Task: estimate the BEEF-vdW result for Mo substituting for W (Mo_W) (site 1 of 3) in trigonal TaW3S5Se3 (space group P3m1, no. 156) (1/9 substitution).
Answer: density of states within about 0.4 eV of the Fermi energy 0.193 states/eV per atom

Task: estimate the HSE06 result for Pb substituting for In in La3RuIn (space group R3c) (1 in 6).
Answer: density of states within about 0.4 eV of the Fermi energy 0.500 states/eV per atom

Task: estimate the r2SCAN+SOC result for monoclinic HfZrV2C3N (space group P2/m, no. 10) (remark: doubtful: the cells may differ in a second way, such as a distortion that only some of them made, so their differences needn't come from the stated change).
Answer: density of states within about 0.4 eV of the Fermi energy 0.393 states/eV per atom

Task: estimate the PBEsol result for a neutral missing S atom (v_S) (site 7 of 8) in a sheet of SnTiNb2S8 (cell size N_atoms = 36).
Answer: density of states within about 0.4 eV of the Fermi energy 0.320 states/eV per atom

Task: estimate the MS-B86bl result for P substituting for Sb (P_Sb) in cubic V6GeSb (space group Pm-3, no. 200) (1/4 substitution).
Answer: density of states within about 0.4 eV of the Fermi energy 1.032 states/eV per atom

Q: What does HISS give for a neutral Ga-on-Y antisite defect (Ga_Y) in tetragonal Y2AgCu4Ga3 (space group P-4m2, no. 115) (cell size N_atoms = 30)?
A: The density of states within about 0.4 eV of the Fermi energy is 0.380 states/eV per atom.

Q: What does HSE06 give for O substituting for N (O_N) (site 3 of 3) in trigonal Ti2HfCN2 (space group P-3m1, no. 164) (1/16 substitution)?
A: The density of states within about 0.4 eV of the Fermi energy is 0.273 states/eV per atom.

Q: What does r2SCAN give for a neutral vanadium-on-Mo antisite defect in cubic V2MoCr (space group Fm-3m, no. 225) (cell size N_atoms = 32)?
A: The density of states within about 0.4 eV of the Fermi energy is 1.034 states/eV per atom.